Within DFT (r2SCAN), Lu$_{2}$TiTa$_{2}$Ru$_{10}$Sn$_{5}$ [No. 139] is found to have a volume of 16 Å³/atom.
Within r2SCAN+rVV10, Bi$_{3}$SbPo$_{2}$Te$_{4}$ [No. 166] is found to have a volume of 35 Å³/atom.